DFT-r2SCAN predicts that Ti3Zn5 (I4/mmm, tetragonal) has a unscreened plasma energy of free electrons of 3.44 eV, a least unscreened plasma energy over polarisations of 2.52 eV, a lowest plasmon of 14.71 eV, a sunlight absorbed by an opaque piece of 45 %, a daylight through a 10 nm film of 24 % and a width of hyperbolic range of 0.00 eV. r²SCAN+U gives Sr2CoRhO6 (C2/m, monoclinic) (remark: One structure of this formula that might lie lower, Sr2CoRhO6 (from our own calculations, space group P-1, with 40 atoms in its primitive cell), went uncalculated, so the energy above the hull may be too low) an energy above hull of 0.0 meV/atom.